Calculations on indium monotelluride (InTe) (space group P63/mmc) with r²SCAN yield a N(E) within ~0.4 eV of EF of 0.310 states/eV per atom.
Calculations on ordered Ba0.5Sr0.5NiSn (space group Cm) (1 + 1 superlattice) with LDA yield a calculated energy gap of 0.00 eV.
With PBEsol, we obtain for Rb2Pt3Se2S2 (space group Cmmm) (2 + 2 superlattice) a cell volume per atom of 25.8 A^3/atom.
With PBEsol+D3(BJ), we obtain for Ag4Au2InSn (space group P3m1) (2 + 2 superlattice) a N(E) within ~0.4 eV of EF of 0.321 states/eV per atom.
With LDA, we obtain for PdPtB (space group Pmn21) (1 + 1 superlattice) a N(E) within ~0.4 eV of EF of 0.275 states/eV per atom.
With RPA@r2SCAN, we obtain for Mo2NiPt (space group Pmm2) (1 + 1 superlattice) a formation enthalpy of -0.19 eV per atom.
With PBEsol, we obtain for ordered Zn0.5Cd0.5CN2 (space group P-3m1) (3 + 3 superlattice) a θD from the mean sound velocity of 341.6 K.
With HSE06, we obtain for ordered HfZr0.5Ti0.5N (space group P2/m) (2 + 2 superlattice) a calculated energy gap of 0.00 eV.
Calculations on La2Rh4Si4ON (space group P4/nmm) (2 + 2 superlattice) with r²SCAN yield a N(E) within ~0.4 eV of EF of 0.366 states/eV per atom.
With HISS, we obtain for CsScO2 (space group R-3m) a direction-averaged hole mass mh (harmonic mean) of 0.991 m0.
With r²SCAN, we obtain for SrNi2Ge (space group Pmmn) a cell volume per atom of 19.1 A^3/atom.
With LDA, we obtain for V10PtRh (space group Pmmm) (1 + 1 superlattice) a N(E) within ~0.4 eV of EF of 0.885 states/eV per atom.